First-principles data

Q: What does Boltzmann equation in r²SCAN give for GaMg2CuSe4 in I-42m, #121?
A: The share of the lattice thermal conductivity that is tunnelling between modes at 300 K by the Boltzmann equation in r2SCAN is 2.07 %, the ratio of the best direction's lattice thermal conductivity to the worst's at 300 K by the Boltzmann equation in r2SCAN is 1.08, the lattice thermal conductivity in its worst direction at 300 K by the Boltzmann equation in r2SCAN is 5.49 W/(m K), the mean width of the phonons, as a share of their frequency, at 300 K by the Boltzmann equation in r2SCAN is 1.61 % and the mean lattice thermal conductivity at 300 K by the Boltzmann equation in r2SCAN is 5.77 W/(m K).

Q: What does Boltzmann equation in r²SCAN give for Na2ZnSiO4 (sodium zinc orthosilicate) in Pc, #7?
A: The share of the lattice thermal conductivity that is tunnelling between modes at 300 K by the Boltzmann equation in r2SCAN is 6.81 %, the ratio of the lattice thermal conductivity in r2SCAN at 300 K in the best direction to that in the worst is 1.56, the lattice thermal conductivity in r2SCAN at 300 K in the worst direction is 4.21 W/(m K), the mean width of the phonons, as a share of their frequency, in r2SCAN at 300 K is 2.6 % and the mean lattice thermal conductivity at 300 K by the Boltzmann equation in r2SCAN is 5.28 W/(m K).

Q: What does Boltzmann equation in r²SCAN give for In3AgP2Te2 in P-4m2, #115?
A: The share of the lattice thermal conductivity that is tunnelling between modes at 300 K by the Boltzmann equation in r2SCAN is 3.37 %, the ratio of the lattice thermal conductivity in r2SCAN at 300 K in the best direction to that in the worst is 2.28, the lattice thermal conductivity in r2SCAN at 300 K in the worst direction is 1.38 W/(m K), the mean width of the phonons, as a share of their frequency, in r2SCAN at 300 K is 2.6 % and the mean lattice thermal conductivity at 300 K by the Boltzmann equation in r2SCAN is 2.55 W/(m K).

Q: What does Boltzmann equation in r²SCAN+rVV10 give for ZnHgGe2As4 in I-4, #82?
A: The share of the lattice thermal conductivity that is tunnelling between modes at 300 K by the Boltzmann equation in r2SCAN is 1.88 % and the mean width of the phonons, as a share of their frequency, at 300 K by the Boltzmann equation in r2SCAN is 1.38 %.

Task: estimate the Boltzmann equation in r²SCAN result for Na4GeO4 in P-1.
Answer: share of the lattice thermal conductivity that is tunnelling between modes at 300 K by the Boltzmann equation in r2SCAN 16.16 %, ratio of the best direction's lattice thermal conductivity to the worst's at 300 K by the Boltzmann equation in r2SCAN 1.19, lattice thermal conductivity in its worst direction at 300 K by the Boltzmann equation in r2SCAN 3.14 W/(m K), mean width of the phonons, as a share of their frequency, at 300 K by the Boltzmann equation in r2SCAN 3.01 %, mean lattice thermal conductivity at 300 K by the Boltzmann equation in r2SCAN 3.40 W/(m K) and mean lattice thermal conductivity in r2SCAN at 300 K in grains of 20 nm 2.02 W/(m K)

Task: estimate the Boltzmann equation in r²SCAN result for Zn2SeS in P-4m2, #115.
Answer: share of the lattice thermal conductivity that is tunnelling between modes at 300 K by the Boltzmann equation in r2SCAN 0.40 %, ratio of the best direction's lattice thermal conductivity to the worst's at 300 K by the Boltzmann equation in r2SCAN 1.14, lattice thermal conductivity in its worst direction at 300 K by the Boltzmann equation in r2SCAN 17.57 W/(m K), mean width of the phonons, as a share of their frequency, at 300 K by the Boltzmann equation in r2SCAN 1.35 % and mean lattice thermal conductivity in r2SCAN at 300 K 19.2 W/(m K)

Task: estimate the Boltzmann equation in r²SCAN result for Al2ZnGeN4 in I-42m, #121.
Answer: share of the lattice thermal conductivity that is tunnelling between modes at 300 K by the Boltzmann equation in r2SCAN 0.23 %, ratio of the best direction's lattice thermal conductivity to the worst's at 300 K by the Boltzmann equation in r2SCAN 1.11, lattice thermal conductivity in its worst direction at 300 K by the Boltzmann equation in r2SCAN 73.65 W/(m K), mean width of the phonons, as a share of their frequency, at 300 K by the Boltzmann equation in r2SCAN 0.43 % and mean lattice thermal conductivity at 300 K by the Boltzmann equation in r2SCAN 79.28 W/(m K)

Task: estimate the Boltzmann equation in r²SCAN+rVV10 result for AuZr3S in Cmcm, #63.
Answer: share of the lattice thermal conductivity that is tunnelling between modes at 300 K by the Boltzmann equation in r2SCAN 5.10 % and mean width of the phonons, as a share of their frequency, at 300 K by the Boltzmann equation in r2SCAN 1.78 %

Task: estimate the Boltzmann equation in r²SCAN result for PdK2S2 in Immm, #71.
Answer: share of the lattice thermal conductivity that is tunnelling between modes at 300 K by the Boltzmann equation in r2SCAN 3.07 %, ratio of the lattice thermal conductivity in r2SCAN at 300 K in the best direction to that in the worst 3.71, lattice thermal conductivity in r2SCAN at 300 K in the worst direction 1.90 W/(m K), mean width of the phonons, as a share of their frequency, in r2SCAN at 300 K 2.1 % and mean lattice thermal conductivity at 300 K by the Boltzmann equation in r2SCAN 3.63 W/(m K)

Task: estimate the Boltzmann equation in r²SCAN+rVV10 result for Mg4ZnSe5 in R3m.
Answer: share of the lattice thermal conductivity that is tunnelling between modes at 300 K by the Boltzmann equation in r2SCAN 0.98 %, ratio of the best direction's lattice thermal conductivity to the worst's at 300 K by the Boltzmann equation in r2SCAN 1.39, lattice thermal conductivity in r2SCAN with dispersion forces at 300 K in the worst direction 10.8 W/(m K), mean width of the phonons, as a share of their frequency, at 300 K by the Boltzmann equation in r2SCAN 0.75 % and mean lattice thermal conductivity at 300 K by the Boltzmann equation in r2SCAN 13.62 W/(m K)

Task: estimate the Boltzmann equation in r²SCAN result for BaZnO2 (barium zincate) in P3121, #152.
Answer: share of the lattice thermal conductivity that is tunnelling between modes at 300 K by the Boltzmann equation in r2SCAN 9.37 %, ratio of the best direction's lattice thermal conductivity to the worst's at 300 K by the Boltzmann equation in r2SCAN 1.16, lattice thermal conductivity in its worst direction at 300 K by the Boltzmann equation in r2SCAN 2.72 W/(m K), mean width of the phonons, as a share of their frequency, at 300 K by the Boltzmann equation in r2SCAN 3.17 %, mean lattice thermal conductivity at 300 K by the Boltzmann equation in r2SCAN 2.87 W/(m K) and mean lattice thermal conductivity in r2SCAN at 300 K in grains of 20 nm 1.25 W/(m K)

Q: What does Boltzmann equation in r²SCAN+rVV10 give for CdAlBiTe in R3m?
A: The share of the lattice thermal conductivity that is tunnelling between modes at 300 K by the Boltzmann equation in r2SCAN is 0.64 %, the ratio of the best direction's lattice thermal conductivity to the worst's at 300 K by the Boltzmann equation in r2SCAN is 1.13, the lattice thermal conductivity in its worst direction at 300 K by the Boltzmann equation in r2SCAN is 5.76 W/(m K), the mean width of the phonons, as a share of their frequency, at 300 K by the Boltzmann equation in r2SCAN is 1.13 % and the mean lattice thermal conductivity at 300 K by the Boltzmann equation in r2SCAN is 6.25 W/(m K).

Task: estimate the Boltzmann equation in r²SCAN result for orthorhombic yttrium fluoride in Pnma, #62.
Answer: share of the lattice thermal conductivity that is tunnelling between modes at 300 K by the Boltzmann equation in r2SCAN 12.42 %, ratio of the best direction's lattice thermal conductivity to the worst's at 300 K by the Boltzmann equation in r2SCAN 1.59, lattice thermal conductivity in its worst direction at 300 K by the Boltzmann equation in r2SCAN 3.16 W/(m K), mean width of the phonons, as a share of their frequency, at 300 K by the Boltzmann equation in r2SCAN 2.54 %, mean lattice thermal conductivity at 300 K by the Boltzmann equation in r2SCAN 4.37 W/(m K) and mean lattice thermal conductivity in r2SCAN at 300 K in grains of 20 nm 2.73 W/(m K)

Q: What does Boltzmann equation in r²SCAN+D4 give for rhombohedral bismuth selenide in R-3m, #166?
A: The share of the lattice thermal conductivity that is tunnelling between modes at 300 K by the Boltzmann equation in r2SCAN is 8.00 %, the mean lattice thermal conductivity at 300 K by the Boltzmann equation in r2SCAN is 1.98 W/(m K), the mean width of the phonons, as a share of their frequency, in r2SCAN with dispersion forces at 300 K is 3.9 %, the lattice thermal conductivity in its worst direction at 300 K by the Boltzmann equation in r2SCAN is 0.71 W/(m K) and the ratio of the lattice thermal conductivity in r2SCAN with dispersion forces at 300 K in the best direction to that in the worst is 3.7.
Experiment gives it a thermal conductivity of 0.024 W/(cm K) (298 K, lattice part).

Task: estimate the Boltzmann equation in r²SCAN result for γ-tungsten trioxide.
Answer: share of the lattice thermal conductivity that is tunnelling between modes at 300 K by the Boltzmann equation in r2SCAN 11.24 %, ratio of the best direction's lattice thermal conductivity to the worst's at 300 K by the Boltzmann equation in r2SCAN 1.89, lattice thermal conductivity in its worst direction at 300 K by the Boltzmann equation in r2SCAN 5.30 W/(m K), mean width of the phonons, as a share of their frequency, at 300 K by the Boltzmann equation in r2SCAN 1.84 % and mean lattice thermal conductivity in r2SCAN at 300 K 7.07 W/(m K)

Q: What does Boltzmann equation in r²SCAN+rVV10 give for MgCd4O5 in I-4?
A: The share of the lattice thermal conductivity that is tunnelling between modes at 300 K by the Boltzmann equation in r2SCAN is 2.38 %, the ratio of the lattice thermal conductivity in r2SCAN with dispersion forces at 300 K in the best direction to that in the worst is 1.28, the lattice thermal conductivity in r2SCAN with dispersion forces at 300 K in the worst direction is 5.53 W/(m K), the mean width of the phonons, as a share of their frequency, in r2SCAN with dispersion forces at 300 K is 1.4 % and the mean lattice thermal conductivity at 300 K by the Boltzmann equation in r2SCAN is 6.55 W/(m K).

Q: What does Boltzmann equation in r²SCAN give for Ca3GeN3 in R-3, #148?
A: The share of the lattice thermal conductivity that is tunnelling between modes at 300 K by the Boltzmann equation in r2SCAN is 5.18 %, the ratio of the best direction's lattice thermal conductivity to the worst's at 300 K by the Boltzmann equation in r2SCAN is 1.11, the lattice thermal conductivity in r2SCAN at 300 K in the worst direction is 6.43 W/(m K), the mean width of the phonons, as a share of their frequency, at 300 K by the Boltzmann equation in r2SCAN is 1.61 % and the mean lattice thermal conductivity at 300 K by the Boltzmann equation in r2SCAN is 6.90 W/(m K).

Q: What does Boltzmann equation in r²SCAN+rVV10 give for Sr4Se3S in R-3m, #166?
A: The share of the lattice thermal conductivity that is tunnelling between modes at 300 K by the Boltzmann equation in r2SCAN is 2.00 %, the ratio of the best direction's lattice thermal conductivity to the worst's at 300 K by the Boltzmann equation in r2SCAN is 1.09, the lattice thermal conductivity in its worst direction at 300 K by the Boltzmann equation in r2SCAN is 8.32 W/(m K), the mean width of the phonons, as a share of their frequency, at 300 K by the Boltzmann equation in r2SCAN is 0.80 % and the mean lattice thermal conductivity at 300 K by the Boltzmann equation in r2SCAN is 8.82 W/(m K).

Task: estimate the Boltzmann equation in r²SCAN result for Y4TeS5 in C2/m, #12.
Answer: share of the lattice thermal conductivity that is tunnelling between modes at 300 K by the Boltzmann equation in r2SCAN 3.35 %, ratio of the lattice thermal conductivity in r2SCAN at 300 K in the best direction to that in the worst 3.46, lattice thermal conductivity in r2SCAN at 300 K in the worst direction 1.77 W/(m K), mean width of the phonons, as a share of their frequency, in r2SCAN at 300 K 1.4 % and mean lattice thermal conductivity at 300 K by the Boltzmann equation in r2SCAN 3.80 W/(m K)

Q: What does Boltzmann equation in r²SCAN give for Sc2SeS2 in Immm?
A: The share of the lattice thermal conductivity that is tunnelling between modes at 300 K by the Boltzmann equation in r2SCAN is 1.46 %, the ratio of the best direction's lattice thermal conductivity to the worst's at 300 K by the Boltzmann equation in r2SCAN is 1.68, the lattice thermal conductivity in its worst direction at 300 K by the Boltzmann equation in r2SCAN is 7.47 W/(m K), the mean width of the phonons, as a share of their frequency, at 300 K by the Boltzmann equation in r2SCAN is 1.35 % and the mean lattice thermal conductivity in r2SCAN at 300 K is 9.9 W/(m K).

Task: estimate the Boltzmann equation in r²SCAN+rVV10 result for cubic antiperovskite Mg3SbN.
Answer: share of the lattice thermal conductivity that is tunnelling between modes at 300 K by the Boltzmann equation in r2SCAN 3.26 %, ratio of the best direction's lattice thermal conductivity to the worst's at 300 K by the Boltzmann equation in r2SCAN 1.00, lattice thermal conductivity in its worst direction at 300 K by the Boltzmann equation in r2SCAN 9.13 W/(m K), mean width of the phonons, as a share of their frequency, at 300 K by the Boltzmann equation in r2SCAN 1.36 % and mean lattice thermal conductivity at 300 K by the Boltzmann equation in r2SCAN 9.13 W/(m K)

Task: estimate the Boltzmann equation in r²SCAN+rVV10 result for CdMg2O3 in P-3m1, #164.
Answer: share of the lattice thermal conductivity that is tunnelling between modes at 300 K by the Boltzmann equation in r2SCAN 3.35 %, ratio of the best direction's lattice thermal conductivity to the worst's at 300 K by the Boltzmann equation in r2SCAN 1.45, lattice thermal conductivity in its worst direction at 300 K by the Boltzmann equation in r2SCAN 8.71 W/(m K), mean width of the phonons, as a share of their frequency, at 300 K by the Boltzmann equation in r2SCAN 1.75 %, mean lattice thermal conductivity at 300 K by the Boltzmann equation in r2SCAN 11.33 W/(m K) and mean lattice thermal conductivity in r2SCAN with dispersion forces at 300 K in grains of 20 nm 5.59 W/(m K)

Task: estimate the Boltzmann equation in r²SCAN result for In2Ag2TeS3 in C2, #5.
Answer: share of the lattice thermal conductivity that is tunnelling between modes at 300 K by the Boltzmann equation in r2SCAN 11.88 %, ratio of the best direction's lattice thermal conductivity to the worst's at 300 K by the Boltzmann equation in r2SCAN 1.40, lattice thermal conductivity in its worst direction at 300 K by the Boltzmann equation in r2SCAN 0.67 W/(m K), mean width of the phonons, as a share of their frequency, at 300 K by the Boltzmann equation in r2SCAN 4.33 % and mean lattice thermal conductivity in r2SCAN at 300 K 0.79 W/(m K)

Task: estimate the Boltzmann equation in r²SCAN result for Zr3RhO in Cmcm.
Answer: share of the lattice thermal conductivity that is tunnelling between modes at 300 K by the Boltzmann equation in r2SCAN 4.49 % and mean width of the phonons, as a share of their frequency, at 300 K by the Boltzmann equation in r2SCAN 2.04 %

Task: estimate the Boltzmann equation in r²SCAN+rVV10 result for ottemannite tin sesquisulfide in Pnma, #62.
Answer: share of the lattice thermal conductivity that is tunnelling between modes at 300 K by the Boltzmann equation in r2SCAN 7.77 %, ratio of the best direction's lattice thermal conductivity to the worst's at 300 K by the Boltzmann equation in r2SCAN 5.83, lattice thermal conductivity in its worst direction at 300 K by the Boltzmann equation in r2SCAN 0.77 W/(m K), mean width of the phonons, as a share of their frequency, at 300 K by the Boltzmann equation in r2SCAN 2.36 % and mean lattice thermal conductivity at 300 K by the Boltzmann equation in r2SCAN 2.09 W/(m K)

Q: What does Boltzmann equation in r²SCAN+rVV10 give for Ga4GeSb2Te in I-42m, #121?
A: The share of the lattice thermal conductivity that is tunnelling between modes at 300 K by the Boltzmann equation in r2SCAN is 0.82 %, the ratio of the best direction's lattice thermal conductivity to the worst's at 300 K by the Boltzmann equation in r2SCAN is 1.14, the lattice thermal conductivity in its worst direction at 300 K by the Boltzmann equation in r2SCAN is 12.33 W/(m K), the mean width of the phonons, as a share of their frequency, in r2SCAN with dispersion forces at 300 K is 0.8 % and the mean lattice thermal conductivity at 300 K by the Boltzmann equation in r2SCAN is 13.46 W/(m K).

Task: estimate the Boltzmann equation in r²SCAN+rVV10 result for Ag2Ba2Te3 in C2/m, #12.
Answer: share of the lattice thermal conductivity that is tunnelling between modes at 300 K by the Boltzmann equation in r2SCAN 30.34 %, ratio of the best direction's lattice thermal conductivity to the worst's at 300 K by the Boltzmann equation in r2SCAN 1.27, lattice thermal conductivity in its worst direction at 300 K by the Boltzmann equation in r2SCAN 0.45 W/(m K), mean width of the phonons, as a share of their frequency, at 300 K by the Boltzmann equation in r2SCAN 7.78 % and mean lattice thermal conductivity in r2SCAN with dispersion forces at 300 K 0.509 W/(m K)

Q: What does Boltzmann equation in r²SCAN give for MgTe in F-43m?
A: The share of the lattice thermal conductivity that is tunnelling between modes at 300 K by the Boltzmann equation in r2SCAN is 1.00 %, the ratio of the best direction's lattice thermal conductivity to the worst's at 300 K by the Boltzmann equation in r2SCAN is 1.00, the lattice thermal conductivity in its worst direction at 300 K by the Boltzmann equation in r2SCAN is 18.13 W/(m K), the mean width of the phonons, as a share of their frequency, at 300 K by the Boltzmann equation in r2SCAN is 0.80 % and the mean lattice thermal conductivity in r2SCAN at 300 K is 18.1 W/(m K).

Task: estimate the Boltzmann equation in r²SCAN result for LiNbO3-type magnesium titanate.
Answer: share of the lattice thermal conductivity that is tunnelling between modes at 300 K by the Boltzmann equation in r2SCAN 4.13 %, ratio of the best direction's lattice thermal conductivity to the worst's at 300 K by the Boltzmann equation in r2SCAN 1.04, lattice thermal conductivity in r2SCAN at 300 K in the worst direction 12.2 W/(m K), mean width of the phonons, as a share of their frequency, at 300 K by the Boltzmann equation in r2SCAN 1.30 % and mean lattice thermal conductivity at 300 K by the Boltzmann equation in r2SCAN 12.56 W/(m K)
In the lab, MgTiO3 (R-3) shows a thermal conductivity of 6.7 W/(m K) (ceramic, 298 K, 1.7% porosity).

Task: estimate the Boltzmann equation in r²SCAN result for CdSb4O9 in P2/c, #13.
Answer: share of the lattice thermal conductivity that is tunnelling between modes at 300 K by the Boltzmann equation in r2SCAN 14.88 %, ratio of the lattice thermal conductivity in r2SCAN at 300 K in the best direction to that in the worst 1.64, lattice thermal conductivity in r2SCAN at 300 K in the worst direction 2.26 W/(m K), mean width of the phonons, as a share of their frequency, in r2SCAN at 300 K 2.8 % and mean lattice thermal conductivity at 300 K by the Boltzmann equation in r2SCAN 2.76 W/(m K)

Q: What does Boltzmann equation in r²SCAN give for Ti2Al5NaO12 in Pbam, #55?
A: The share of the lattice thermal conductivity that is tunnelling between modes at 300 K by the Boltzmann equation in r2SCAN is 10.00 %, the ratio of the best direction's lattice thermal conductivity to the worst's at 300 K by the Boltzmann equation in r2SCAN is 4.12, the lattice thermal conductivity in its worst direction at 300 K by the Boltzmann equation in r2SCAN is 4.13 W/(m K), the mean width of the phonons, as a share of their frequency, in r2SCAN at 300 K is 1.7 % and the mean lattice thermal conductivity in r2SCAN at 300 K is 8.59 W/(m K).

Task: estimate the Boltzmann equation in r²SCAN result for Ga4CaO7 in C2/c, #15.
Answer: share of the lattice thermal conductivity that is tunnelling between modes at 300 K by the Boltzmann equation in r2SCAN 6.73 %, ratio of the best direction's lattice thermal conductivity to the worst's at 300 K by the Boltzmann equation in r2SCAN 1.58, lattice thermal conductivity in its worst direction at 300 K by the Boltzmann equation in r2SCAN 6.06 W/(m K), mean width of the phonons, as a share of their frequency, at 300 K by the Boltzmann equation in r2SCAN 1.32 % and mean lattice thermal conductivity in r2SCAN at 300 K 7.23 W/(m K)